According to r2SCAN, the (110) surface plane of cubic aluminium nitride (F$\bar{4}$3m) (7.7 Å thick) has an ionization potential of 5.64 eV. In experiments on AlN (P63mc), the ionisation energy is 9.5 eV (air-exposed epitaxial film, unchanged after sputter and anneal, synchrotron ARUPS). At the SCAN level, the neutral Pt vacancy (site 3 of 3) in Pt3 S2 Se4 (P3m1) (pure-element reservoirs, 36-atom supercell) (remark: doubtful: it includes the strain energy of another functional's geometry) shows a defect formation energy of 4.32 eV. According to PBEsol, magnetite (Fe3O4) (Fd-3m) has a lattice constant a of 8.267 Å. As measured, it has a = 8.395 Å (magnetite (spinel), 296 K, X-ray diffraction). According to HSE03, Cd substituting for Al in LaYAl2O6 (Imm2) (1 in 8) has a calculated widest gap near the Fermi level of 4.816 eV, a calculated gap between filled and empty levels of 0.200 eV, a net spin moment of the cell of 1 μB and a largest spin moment on one atom of 0.178 μB. According to PBEsol, the neutral Sb vacancy (site 2 of 5) in Ga1 In4 Sb5 (R3m) (calculated in a cell of 30 atoms) has a mean outward shift of the defect site's first shell of neighbours of -0.544 Å and a largest shift of a host atom of 0.822 Å. At the PBE level, TiMoN2 (P-3m1) shows a volume of 9.9 Å³ per atom. According to PBE, Li3 P1 S2 Se2 (Fmm2) has an energy of formation of -0.85 eV per atom. At the r2SCAN level, As3 Ca2 Rb5 (I4/mmm) shows a mean electron mass of 0.19 electron masses. At the SevenNet-0 (machine-learned potential) level, Al2 N1 P1 (P3m1) (remark: without LO-TO splitting) shows a top optical phonon of 601 cm⁻¹. At the PW91 level, the (010) surface plane of O7 Sc2 Si1 Ti1 (Cm) (8.7 Å thick) (remark: doubtful: it includes the strain energy of another functional's geometry) shows a surface energy of 1.27 J/m². At the PBEsol level, Al on the Ge site in GeSb$_2$Te$_4$ (GST-124) (R$\bar{3}$m) (on 1 of 4 sublattice sites) (remark: doubtful) shows a substitution energy of -0.63 eV. At the LDA (VWN) level, a nanosheet of 2H-stannic sulfide (4 layers thick) shows a calculated smallest direct gap of 1.506 eV. In the lab, bulk SnS2 (CdI2 type, P-3m1) shows a smallest direct gap of 2.88 eV (single crystal, forbidden direct transitions, optical absorption).